Computed values

- rubidium hexafluorostannate (Fm-3m, No. 225): r²SCAN enthalpy of formation -2.97 eV per atom
- Ga$_{2}$SiAsSe$_{2}$ (P3m1, No. 156): r²SCAN+rVV10 enthalpy of formation -0.48 eV per atom
- GeNF (P213): r²SCAN enthalpy of formation -1.09 eV per atom
- ReVO$_{6}$ (C2, No. 5): r²SCAN enthalpy of formation -1.98 eV per atom
- Sc$_{2}$ON (P4/mmm, No. 123): r²SCAN enthalpy of formation -2.74 eV per atom
- Ti2Be17 (R-3m): r²SCAN enthalpy of formation -0.21 eV per atom
- BeNaBO$_{3}$ (P6$_{3}$/m, No. 176): r²SCAN enthalpy of formation -2.60 eV per atom
- KAlSe2 (I4/mcm): r²SCAN enthalpy of formation -1.32 eV per atom
- LaPt3 (Pm-3m): r²SCAN enthalpy of formation -0.88 eV per atom
- Ta$_{4}$NiTe$_{4}$ (P4/mcc, No. 124): r²SCAN+rVV10 enthalpy of formation -0.37 eV per atom
- Mo$_{3}$P$_{2}$S$_{2}$ (R3m, No. 160): r²SCAN enthalpy of formation -0.79 eV per atom
- Al$_{3}$Co$_{2}$Na$_{5}$O$_{10}$ (R-3m, No. 166): r²SCAN+rVV10 enthalpy of formation -2.35 eV per atom
- HgSrNa$_{2}$Sb$_{2}$ (Pmn2$_{1}$, No. 31): r²SCAN+rVV10 enthalpy of formation -0.68 eV per atom
- BaSCNCl (P2$_{1}$/m, No. 11): HSE enthalpy of formation -1.19 eV per atom
- Al$_{5}$Mo$_{2}$Li$_{3}$ (P4/mmm, No. 123): GGA-PBE enthalpy of formation -0.10 eV per atom
- LiCrSe2 (I41/amd): r²SCAN+rVV10 enthalpy of formation -0.98 eV per atom
- VOs (Pm-3m): r²SCAN enthalpy of formation -0.32 eV per atom
- Li2CuP2 (Immm): r²SCAN enthalpy of formation -0.47 eV per atom
- NaK$_{2}$BP$_{2}$ (C2/m, No. 12): r²SCAN+rVV10 enthalpy of formation -0.53 eV per atom
- CaGeP$_{2}$S$_{6}$ (P2$_{1}$/c, No. 14): r²SCAN+rVV10 enthalpy of formation -0.76 eV per atom
- Zn3PI3 (P31): r²SCAN+rVV10 enthalpy of formation -0.53 eV per atom
- Cs7S4I8 (C222): r²SCAN+rVV10 enthalpy of formation -1.30 eV per atom
- ScPdSn (F-43m): GGA-PBEsol enthalpy of formation -0.84 eV per atom
- CeLi$_{8}$O$_{6}$ (R-3, No. 148): r²SCAN enthalpy of formation -2.31 eV per atom
- Ca2NiRhN2 (Pmmm): r²SCAN enthalpy of formation -0.73 eV per atom
- Ga$_{2}$ZnAsP$_{2}$H$_{3}$Se (Pm, No. 6): HSE enthalpy of formation -0.36 eV per atom
- PdGeS (P2$_{1}$3, No. 198): r²SCAN enthalpy of formation -0.47 eV per atom
- Li$_{4}$Na$_{2}$Br$_{3}$Cl$_{3}$ (P4mm, No. 99): r²SCAN enthalpy of formation -1.90 eV per atom
- sodium tetrafluoroaluminate (Pnma, No. 62): r²SCAN enthalpy of formation -3.57 eV per atom
- Co$_{2}$PrCaO$_{6}$ (R32, No. 155): r²SCAN enthalpy of formation -2.24 eV per atom
- KBS$_{3}$ (Cc, No. 9): r²SCAN enthalpy of formation -0.82 eV per atom
- Si$_{2}$P$_{4}$O$_{3}$F$_{2}$ (P2$_{1}$, No. 4): r²SCAN+rVV10 enthalpy of formation -2.00 eV per atom